DFT results

Task: estimate the DFT (r2SCAN) result for the (10-10) surface of intermetallic ScPdGa (P-62m, No. 189) (6.3 Å film).
Answer: surface energy 1.73 J/m²

Q: What does hybrid DFT (HSE06) give for In7Sn3 (P63mc)?
A: The density of states within about 0.4 eV of the Fermi level is 0.468 states/eV per atom.

Q: What does r2SCAN+SOC give for the (100) surface of Hf2Nb3C2N3 (C2/m, No. 12) (13.8 Å film) (remark: doubtful: it includes the strain energy of another functional's geometry)?
A: The surface energy is 3.70 J/m².

Q: What does hybrid DFT (HSE06) give for the (110) surface of intermetallic V2NiCu (P4/mmm, No. 123) (7.0 Å film)?
A: The calculated band gap is 0.00 eV.

Task: estimate the DFT-PBEsol result for Tl replacing Al (Tl_{Al}) (site 3 of 5) in ordered LaGa0.5Al3.5 (P-4m2, No. 115) (7.14% Tl).
Answer: lattice constant a 4.368 Å, lattice constant c 11.06 Å, mean distance from the doped site to its 4 nearest neighbours 2.750 Å and change in volume per atom 2.179 %

Task: estimate the DFT-PBEsol result for Y replacing Mo (Y_{Mo}) in intermetallic MoAl5 (C2/c, No. 15) (1 in 6).
Answer: substitution energy 1.22 eV

Q: What does PET-OMat-S (machine-learned potential) give for a neutral Ni antisite on the Ga site (Ni_{Ga}) in intermetallic TaNi6Ga (P4/mmm, No. 123) (32-atom cell, from the pure elements)?
A: The defect formation energy is 1.59 eV.

Task: estimate the DFT-PBEsol result for intermetallic ScZrIrAg (F-43m, No. 216).
Answer: volume 18.0 Å³ per atom